Computed values

Compound & Symmetry & System & Method & Computed widest gap near the Fermi level [eV] & Computed gap between filled and empty levels [eV] \\
\hline
Cd₂SeTe & P3m1 & chlorine replacing tellurium (ClTe), sublattice concentration 1/9 & r²SCAN & 0.760 & 0.000 \\